Simulation summary

Crystal, System, Method, Remark, Result
H₃O⁺-assisted hydrolysis of Si(OH)₂F–OSiH₃ (a cluster mimicking SiO₂) at the Si–O bond in water, "associative alternative to the lowest reaction path identified, at 1 M etchant with 4 more explicit waters", ωB97M-V/SMD//B3LYP-D4, "this method missed its lab check; probably too high, as the hydronium must stay beside the bond", activation free energy at 25 °C (largest rise from the reactants or any earlier minimum) 72.7 kJ mol⁻¹
free-standing cubic (P4̄3m) HfO₂(111) slab with 5 cation layers, "at -1.5% biaxial strain, bare, held to its symmetry", LDA on r2SCAN+rVV10 geometries, not checked against measurements, ΔE_bulk of the parent crystal at the same strain vs. the strain-free m-phase (P21/c) 128.1 meV per cation
cyclo[CH(O)CH2CHCHCHCH] adsorbed on Ru(10-15), -, r2SCAN+rVV10//rev-vdW-DF2, the same calculation in rev-vdW-DF2 missed its lab check, E_f [H₂O(g)/CH₄(g)/H₂(g) reference] 4.68 eV
otherwise H-saturated Si(110) surface, "band of the Ge-H stretch of GeH bonded to two Ge and two Si (one mode per cell) at the reacting site after the step GeH3* → GeH* + H2(g) (at two bonded surface atoms (Ge-GeH3 and Ge-H)), supercell cross-section 1.3 nm²", PBEsol, "not checked against measurements; the product may have lower forms; rough, from few k-points", "infrared band strength per cell, summed over the two in-plane axes 180 km/mol"
cleavage of the CrS–S bond in gas-phase CrS₂, -, CCSD(T)//ωB97X-D3(BJ), not checked against measurements; some of this molecule's thresholds have a large triples correction, ΔE_diss(0 K) 3.37 eV
dissociation of adsorbed CH₂CHCHC into adsorbed CHCHCHC and H on the Al/Ni-terminated NiAl(110) surface, -, harmonic transition-state theory on RPBE//rev-vdW-DF2, -, "lg(k_fwd/s⁻¹) at 200 °C 4.1; lg(k_fwd/s⁻¹) at 300 °C 5.5; lg(k_fwd/s⁻¹) at 400 °C 6.4; 300 °C reverse rate constant per site at unit coverages, log10(k/s⁻¹) 8.5"
"a-InGaZnO₄ (low density, 4.75 g/cc)", "O atom (bonded to 1 In and 2 Zn; 3.99 Å from the defect) at interstitial H (charge -1; as H on metal; nearest metals Ga at 1.6 Å, Ga at 3.3 Å, Zn at 3.5 Å, Zn at 3.5 Å and Ga at 3.6 Å)", HSE06 on r2SCAN geometries, such values missed their lab check; a learned potential made the glass; usually not the lowest form at this charge; includes a lasting rearrangement of the glass, C_Q(¹⁷O) 4.46 MHz
Al(CH₃)Cl₂* dissociation to Al(CH₃)Cl* + Cl* at the (111) surface of nickel, -, RPBE//rev-vdW-DF2, -, transition-state energy referenced to the vapour-phase reactant -0.50 eV